{"formula": "(010) B33 ZrNi surface", "case": "9.9 Å film", "xc": "DFT-r2SCAN", "surface energy [J m-2]": 1.64}
{"formula": "Cd₆S₅Te", "sg": "No. 1", "xc": "DFT-r2SCAN", "electron effective mass m* [m0]": 0.14}
{"formula": "rock-salt magnesium sulfide", "sg": "No. 225", "xc": "HSE06@PBE", "computed minimum vertical band gap [eV]": 4.740}
{"formula": "YCuAs₂", "sg": "No. 129", "xc": "DFT-r2SCAN", "remark": "doubtful", "density of states within about 0.4 eV of the Fermi energy [states/eV per atom]": 0.224}
{"formula": "orthorhombic Sr2Si", "sg": "Pnma", "case": "(010) surface, 7.7 Å film", "xc": "DFT-PBEsol", "valence band maximum below the vacuum level [eV]": 2.15}
{"formula": "ScY₂AlO₆", "sg": "No. 187", "xc": "HSEsol", "computed VBM–CBM gap [eV]": 4.81}
{"formula": "bixbyite scandium oxide", "case": "Scᵢ× defect, 40-atom cell, Sc-rich", "xc": "RPBE", "remark": "doubtful: it includes the strain energy of another functional's geometry", "formation energy [eV]": 4.63}
{"formula": "(100) gamma-CuTi-type TiAg surface", "case": "8.6 Å film", "xc": "DFT-PBEsol", "E_vac − EF [eV]": 3.72}
{"formula": "ordered Mg₀.₂₅Cd₀.₇₅S₀.₃₇₅Se₀.₆₂₅", "sg": "No. 8", "xc": "PET-OMat-S (machine-learned potential)", "formation energy from the elements [eV/atom]": -0.79}
{"formula": "Nb₂Cd₃P₄", "sg": "No. 215", "xc": "PET-OMAD-S (machine-learned potential)", "formation energy from the elements [eV/atom]": -0.07}
{"formula": "ordered In₀.₅Ga₀.₅S", "sg": "No. 186", "xc": "DFT (LDA)", "remark": "without LO-TO splitting", "top zone-centre optical mode [cm^-1]": 333}
{"formula": "ordered W₀.₅Mo₀.₅S₀.₅Se₁.₅", "sg": "No. 8", "case": "Moᵢ× defect, 24-atom cell, from the pure elements", "xc": "r2SCAN+D3(BJ)", "remark": "doubtful: it includes the strain energy of another functional's geometry", "formation energy [eV]": 3.15}
{"formula": "(100) LaIrSi₃ surface", "sg": "No. 107", "case": "4.3 Å film", "xc": "DFT-r2SCAN", "density of states within about 0.2 eV of the Fermi energy [states/eV per atom]": 0.589}
{"formula": "ordered WSe₁.₅Te₀.₅", "sg": "No. 156", "case": "V_Se× defect (site 1 of 3), 24-atom cell", "xc": "rev-vdW-DF2", "computed largest eigenvalue gap in the neighborhood of the Fermi level [eV]": 0.301, "computed HOMO-LUMO gap [eV]": 0.301}
{"formula": "(110) CrAu₄ surface", "sg": "No. 87", "case": "13.8 Å film", "xc": "DFT-PBE", "surface energy [J m-2]": 0.99}
{"formula": "(110) CsCl-type cobalt aluminide surface", "case": "8.0 Å film", "xc": "DFT (LDA)", "E_vac − EF [eV]": 5.10}